## InGaZnO₄ (amorphous, low density, 4.75 g/cm³), O atom (bonded to 2 Ga and 2 Zn; 3.62 Å from the defect) at interstitial H (charge +1; as a hydroxyl; nearest metals Ga at 2.4 Å, Ga at 2.6 Å, Zn at 2.7 Å, Zn at 2.9 Å and In at 3.2 Å)
DFT (r2SCAN) results
remark: not checked against measurements; a learned potential made the glass; without the cell's charged background, about 0.2 eV higher per unit of positive charge; with the core hole its sign may differ
initial-state O 1s core-level shift (CLS) from the mean O binding energy in the defect-free film: 1.02 eV
O 1s BE shift (initial state only, same atom, defective minus pristine): 0.27 eV

## amorphous In-Ga-Zn oxide (In:Ga:Zn = 2:1:1), O atom (bonded to 4 In; 2.78 Å from the defect) at an O vacancy holding two H (charge 0; as two H on metals; the missing O was bonded to 1 In, 1 Ga and 1 Zn; nearest metals Zn at 1.5 Å, Ga at 2.0 Å, In at 2.2 Å, Ga at 2.8 Å and Zn at 3.7 Å)
DFT (r2SCAN) results
remark: not checked against measurements; a learned potential made the glass; with the core hole its sign may differ
initial-state O 1s core-level shift (CLS) from the mean O binding energy in the defect-free film: -0.05 eV
O 1s BE shift (initial state only, same atom, defective minus pristine): -0.06 eV